Computed values

Task: estimate the r2SCAN+U shifted to the HSE06 gap result for BaNiCo3O8 (space group R-3m).
Answer: long-wavelength index of refraction 2.79, high-frequency dielectric constant 7.81, real part of the complex refractive index at 589 nm 2.19, long-wavelength birefringence 0.931, birefringence at 589 nm 0.028 and lowest photon energy with direct absorption coefficient α_dir ≥ 1 μm⁻¹ 1.18 eV

Task: estimate the r2SCAN+rVV10 shifted to the HSE06 gap result for Eu₂SeI₂ (space group R-3m).
Answer: long-wavelength index of refraction 2.31, high-frequency dielectric constant 5.32, real part of the complex refractive index at 589 nm 2.60, long-wavelength birefringence 0.220, birefringence at 589 nm 0.112 and lowest photon energy with direct absorption coefficient α_dir ≥ 1 μm⁻¹ 1.97 eV